With LDA, we obtain for δ-tungsten mononitride (-1% biaxial strain in the (0001) plane) an a-axis lattice constant of 2.799 Å, a c-axis lattice parameter of 2.878 Å, a crystal density of 16.83 g cm⁻³, a mean nearest-neighbour distance of 2.163 Å, a minimum distance from N to its nearest neighbors of 2.163 Å and a distance from N to its farthest first-shell neighbor of 2.163 Å. As measured, unstrained WN (delta, hexagonal, P-6m2) has a = 2.893, c = 2.826 Å. As measured, unstrained WN (hexagonal, P-6m2) has a density of 15940 kg/m³.

Calculations on layered perovskite TiLaKO4 with GGA-PBEsol yield a frequency of the lowest Γ-point optical mode (negative values denote imaginary frequencies) of 60.90 cm^-1, a one-third of the trace of the high-frequency dielectric tensor of 4.553, a directionally averaged long-wavelength refractive index of 2.134 and a birefringence (n_e − n_o) of -0.134.

Calculations on ordered Ga0.75In0.25Sb (P3m1) with PET-MAD-S 1.6+D3(BJ) (machine-learned potential) yield a frequency of the lowest Γ-point optical mode (negative values denote imaginary frequencies) of 32.93 cm^-1.

Calculations on Nb2Hf3N5 (R-3m) with PET-OMAD-S (machine-learned potential) yield an atomic volume of 11.0 Å³ per atom.